Calculated properties

## ScAlCS in Pmm2, neutral Sc vacancy, 32-atom cell
LDA results
net spin magnetic moment per cell: 1.004 μB
highest spin moment of any atom: 0.399 μB

## In2SeS in Cm, isolated sheet, 1 ML
PBE+D3(BJ) results
cleavage energy Ecl: 0.5 J m-2

## ZnNiIn4O8 in F-43m
PBEsol results
ρ_calc: 6.663 g/cm3
avg. NN distance rNN: 2.053 Å
lattice constant a: 8.917 Å
mean nearest-neighbour (NN) distance of zinc for a coordination number of 4: 2.019 Å
mean nearest-neighbour (NN) distance of nickel for a coordination number of 4: 1.985 Å

## KNaLi6Pb2O8 in P1
r²SCAN results
ε(0): 12

## HfZrNbN3(110) surface in I4mm, 8.9-Å-thick slab
PBE results
density of electronic states g(E) within roughly 0.2 eV on either side of the Fermi level: 0.349 states/eV per atom

## Ca3Au(010) surface in Pnma, 9.7-Å-thick slab
LDA (VWN) results
calculated electronic band gap: 0.0 eV

## GaAlAs2(11-20) surface in P3m1, 4.0-Å-thick slab
PBE+D3 results
EA: 3.6 eV

## La3SiI5(010) surface in P-1, 8.7-Å-thick slab
PBEsol results
surface formation energy: 0.1 J m-2

## In4GaSb5 in R3m
r²SCAN results
remark: doubtful
density of electronic states g(E) within roughly 0.2 eV on either side of the Fermi level: 0.023 states/eV per atom

## ScAlN2 in C2/m, (010) surface, 6.0 Å film
PBEsol results
ionization potential (IP): 3.9 eV

## PdNiGeSi(100) surface in Pmn21, 5.2-Å-thick slab
PBE results
avg. NN distance rNN: 2.333 Å
separation of the film's two opposite outermost atomic planes: 3.518 Å
closest atom–atom distance: 2.264 Å

## MnO in R-3m, neutral O vacancy defect, 28 atoms per supercell
PBEsol results
net spin magnetic moment per cell: 0.000 μB
highest spin moment of any atom: 4.272 μB

## InGaP2 in Cm
GFN1-xTB (tight binding) results
energy of mixing ΔE_mix (reference states: GaP and InP, both in space group P63mc): -143.0 meV per atom

## In2AlPAs2 in Cm
PBE results
lattice constant a: 13.92 Å
b: 4.212 Å
c-axis lattice parameter: 5.954 Å
ρ_calc: 4.597 g/cm3
avg. NN distance rNN: 2.486 Å
conventional-cell β: 115.2 degrees

## tetragonal ZrO2
HSE06 results
calculated largest energy gap near the Fermi level: 5.730 eV
calculated energy gap between occupied and unoccupied states: 5.730 eV
experimental value: band gap = 5.8 eV (tetragonal)

## Bi3Se4 in R-3m, S at the Se position (6-fold site), doped with 25% sulfur
LDA results
remark: doubtful
density of electronic states g(E) within roughly 0.4 eV on either side of the Fermi level: 0.333 states/eV per atom

## RuRhAl in I4mm, neutral Ru vacancy, 27-atom cell
PBE results
average outward displacement of the defect's nearest neighbors: -0.001 Å
max. displacement of host atoms: 0.151 Å

## GeSn2SiO8 in Pmmm
SevenNet-0 (machine-learned potential) results
polycrystalline shear modulus in the Voigt-Reuss-Hill approximation: 107.1 GPa
E_Hill: 276.4 GPa
frequency of the highest optical mode at Γ in the computed cell: 795.0 1/cm
energy of mixing ΔE_mix (reference states: GeSi3O8 and GeSn3O8, both in space group Pmmm): 56.29 meV per atom

## Ta3V3B4 in P2/m
r²SCAN results
density of electronic states g(E) within roughly 0.4 eV on either side of the Fermi level: 0.335 states/eV per atom

## AuMg, slab model of the (110) surface, thickness of about 9 Å, with substitution of the outermost Au by Ag
PBEsol results
avg. NN distance rNN: 2.807 Å
out-of-plane distance between the outermost atoms: 7.100 Å
distance from a substituted site to the nearest host atom in the film: 2.812 Å

## SnGeSb2 in I-42d
r²SCAN results
remark: doubtful: the k-mesh, or the interpolation on it, may be too coarse
density of electronic states g(E) within roughly 0.4 eV on either side of the Fermi level: 0.481 states/eV per atom

## K9Te3H2F in P-3m1
PBEsol results
conduction-band effective mass: 0.46 m0

## Mo2SeTe3 in P3m1, Bi at the Se position, 1 out of 4
LDA results
remark: doubtful: it includes the strain energy of another functional's geometry
energy of substitution: 1.9 eV

## Al5NP4(100) surface in Imm2, 7.5-Å-thick slab
HSE06@PBE results
calculated min. direct gap: 2.349 eV